DFT results

Compound & Case & Method & Remark & Segregation energy from a substitutional site in bulk CoSi2 (negative if bound) (mean per antisite atom) [eV] \\
\hline
Si substituting for Co at the asymmetric 61.9° grain boundary (1 -5 5)/(-7 -1 1) (Σ17) in fluorite CoSi2 & lowest-energy configuration found, 3.96 antisites/nm² & DFT (PBEsol) & not checked against measurements & -0.53 \\